{"formula": "wurtzite gallium nitride", "sg": "No. 186", "case": "O_N–F_i pair, charge +1, spin 1/2, about C1 symmetry, nucleus: Ga with 4 N at 1.94 to 1.95 Å, 1.95 Å from the atom with the most spin", "xc": "PBEsol on HSE06 geometries", "remark": "this charge is never the stable one", "⁶⁹Ga nuclear quadrupole coupling eQV_zz/h [MHz]": 14.6, "Voronoi spin population of the atom [electrons]": -0.005}